Compound; Space group; Case; Method; Remark; Result; experiment
SnSi2Ge3; #8; Sn_Ge^0 (next to 2 Si and 2 Sn), supercell of 30 atoms; HSE06@PBE; -; "theoretical largest eigenvalue gap in the neighborhood of the Fermi level 0.706 eV; theoretical E_gap (HOMO-LUMO) 0.706 eV"; -
ordered Mg0.75Zn0.25F2; #47; Ag_Mg (site 3 of 3), substitution level 1/9; HSE; -; "theoretical largest eigenvalue gap in the neighborhood of the Fermi level 3.794 eV; theoretical E_gap (HOMO-LUMO) 2.251 eV; net spin magnetic moment per cell 1 μ_B; highest spin magnetic moment among all atomic sites 0.689 μ_B"; -
6H-SiC; -; C_Si^0 (site 1 of 3), supercell of 48 atoms; GFN1-xTB (tight binding); -; "theoretical largest eigenvalue gap in the neighborhood of the Fermi level 2.049 eV; theoretical E_gap (HOMO-LUMO) 2.049 eV"; undoped SiC (6H, P63mc): band gap 3.05 eV
AlSc4N5; R-3m; neutral Al vacancy, 40-atom cell; r²SCAN+rVV10; doubtful: the moment doesn't fit the electron count, so bands are partly filled on this k-mesh; "theoretical largest eigenvalue gap in the neighborhood of the Fermi level 0.480 eV; theoretical E_gap (HOMO-LUMO) 0.000 eV"; -
MnZrO3; R3c; Ga substituting for Mn, 1 in 8; GGA-PBE; -; "theoretical largest eigenvalue gap in the neighborhood of the Fermi level 1.518 eV; theoretical E_gap (HOMO-LUMO) 0.038 eV"; -
ordered Ge0.375Si0.625; #160; -; GFN1-xTB (tight binding); -; "theoretical largest eigenvalue gap in the neighborhood of the Fermi level 0.338 eV; theoretical E_gap (HOMO-LUMO) 0.338 eV"; -
Hf2TiVO8 (hafnium titanium vanadium oxide); #6; F_O (site 3 of 8), substitution level 1/16; WC; -; "theoretical largest eigenvalue gap in the neighborhood of the Fermi level 2.518 eV; theoretical E_gap (HOMO-LUMO) 0.097 eV"; -
GaAlGeO5; #7; -; GGA-PBE; -; "theoretical largest eigenvalue gap in the neighborhood of the Fermi level 2.886 eV; theoretical E_gap (HOMO-LUMO) 2.886 eV"; -
ordered W0.25Mo0.75S2; #25; Vac_S^0 (site 2 of 4), supercell of 24 atoms; GLLB-SC; -; "theoretical largest eigenvalue gap in the neighborhood of the Fermi level 0.419 eV; theoretical E_gap (HOMO-LUMO) 0.419 eV"; -
CdPSe3; #148; S_P, 25% S doping; HSE; doubtful: the run may have ended in a false, metastable or unconverged electronic or spin state; "theoretical largest eigenvalue gap in the neighborhood of the Fermi level 0.515 eV; theoretical E_gap (HOMO-LUMO) 0.000 eV; net spin magnetic moment per cell 0.500 μ_B; highest spin magnetic moment among all atomic sites 0.096 μ_B"; undoped CdPSe3 (rhombohedral, R-3): band gap 2.28 eV
NaMnO2 (sodium manganese oxide); #13; -; GGA-PBE; -; "theoretical largest eigenvalue gap in the neighborhood of the Fermi level 1.530 eV; theoretical E_gap (HOMO-LUMO) 1.530 eV"; -
NbVO5 (niobium vanadium oxide); #1; neutral vanadium self-interstitial, supercell of 28 atoms; r²SCAN; -; "theoretical largest eigenvalue gap in the neighborhood of the Fermi level 1.405 eV; theoretical E_gap (HOMO-LUMO) 0.049 eV"; -
TiSiC2; #156; Ti_Si^0 (site 4 of 4), supercell of 48 atoms; GGA-PBEsol; -; "theoretical largest eigenvalue gap in the neighborhood of the Fermi level 0.844 eV; theoretical E_gap (HOMO-LUMO) 0.844 eV"; -
CaMg2Bi2; P-3m1; neutral H interstitial, 30-atom cell; vdW-DF-cx; -; "theoretical largest eigenvalue gap in the neighborhood of the Fermi level 0.722 eV; theoretical E_gap (HOMO-LUMO) 0.000 eV"; -
MoS2 (molybdenum sulfide); -; Vac_Mo^0 in a sheet, supercell of 36 atoms; r²SCAN; -; "theoretical largest eigenvalue gap in the neighborhood of the Fermi level 0.563 eV; theoretical E_gap (HOMO-LUMO) 0.270 eV"; -
Al3BiAsSb; P3m1; -; HSE; -; "theoretical largest eigenvalue gap in the neighborhood of the Fermi level 0.542 eV; theoretical E_gap (HOMO-LUMO) 0.542 eV"; -